Crystal, Space group, Method, Remark, Formation energy [eV per atom], experiment
ordered Cd0.4Zn0.6Te, "I-4m2, tetragonal", AM05, -, -0.28, -
Ba2Rh, "Fm-3m, cubic", optPBE-vdW, -, -0.23, -
Nb2MoAu2, "I4/mmm, tetragonal", r2SCAN, -, -0.19, -
calcium hafnate, "Cmcm, orthorhombic", PBEsol, doubtful: two programs disagree under PBEsol, -3.37, CaHfO3 (Pnma): formation enthalpy -433 kcal/mol (298 K)